Calculated properties

Compound & Symmetry & Case & Method & Mean distance to the closest neighbouring atom [Å] & min. Te–1NN distance [Å] & Maximum first-shell Te–neighbour separation r$_{max}$ [Å] \\
\hline
hexagonal GaTe & P6$_3$/mmc, no. 194 & +1.8% shear strain between [11-20] and [1-100] & r2SCAN+D3(BJ) & 2.541 & 2.658 & 2.670 \\